First-principles data

compound, symmetry, case, theory, result
SnGeSi4N8, #82, "neutral Ge_i defect, 28-atom supercell, referenced to the pure elements", PBEsol, formation energy E_f 6.53 eV
Fe2Pt4Ni3(1 1 0) surface, #12, 10.2 Å thick film, PBEsol, electron work function 4.87 eV